Computed values

At the vdW-DF-cx level, Mg2HgZnTe4 (R3m, No. 160) shows a directionally averaged hole effective mass (harmonic mean) of 0.221 m₀.

At the PET-OMAD-S (machine-learned potential) level, Ti4O5 (I4/m) (+3% uniaxial strain along [001], other dimensions held) shows a strain energy Es of 12.12 meV/atom and a longitudinal stress in uniaxial tension (+) or compression (−) of 12.47 GPa.

According to N12, KP6 (Pm-3m, No. 221) has a volume per atom of 26 A^3/atom.

According to HSE06, NbIr2Co (P4/mmm, No. 123) has a density of states within about 0.2 eV of the Fermi energy of 0.283 states/eV per atom, a Fermi-surface average of vF of 6.425 10⁵ m/s, a Voigt–Reuss–Hill shear modulus of 202.7 GPa, a Hill-averaged Young's modulus of 501.9 GPa, a stiffness matrix element C11 of 531.9 GPa and a stiffness matrix element C12 of 195.7 GPa.

According to WC, Li2CdIn (F-43m, No. 216) has a density of states within about 0.2 eV of the Fermi energy of 0.259 states/eV per atom and a Fermi-surface average of vF of 10.88 10⁵ m/s.

According to PBEsol, Sr2Au3Ag4 (Fmmm, No. 69) has a volume per atom of 21 A^3/atom.

According to r2SCAN+rVV10+SOC, CaY2Au2AgIn3 (Imm2, No. 44) (remark: doubtful: it includes the strain energy of another functional's geometry) has an energy relative to the Amm2 ordering of -2.620 meV/atom.

At the r2SCAN level, SrNiSO6 (P312) shows a stiffness matrix element C13 of 68.07 GPa, a stiffness matrix element C33 of 177.9 GPa, a stiffness matrix element C44 of 52.17 GPa, a ν (Hill average) of 0.283, a longitudinal sound velocity vl (polycrystalline) of 7.073 km s⁻¹ and an aggregate shear-wave velocity VS of 3.890 km s⁻¹.

According to r2SCAN, RaSnCl6 (R-3, No. 148) has a volume per atom of 27 A^3/atom.

According to SevenNet-l3i5+D3(BJ) (machine-learned potential), Ti3InN (Pm-3m) (-0.8% uniaxial strain along [001]) has a volume per atom of 14 A^3/atom.

According to vdW-DF-C09, Pd3InSn2 (P4mm, No. 99) has a theoretical energy band gap of 0.0 eV.

According to MACE-MPA-0 (machine-learned potential), Sc2MnGa (P4/mmm, No. 123) has a stiffness matrix element C44 of 55.43 GPa, a ν (Hill average) of 0.186, a longitudinal sound velocity vl (polycrystalline) of 4.817 km s⁻¹, an aggregate shear-wave velocity VS of 2.993 km s⁻¹ and a Debye characteristic temperature from elastic data of 373.4 K.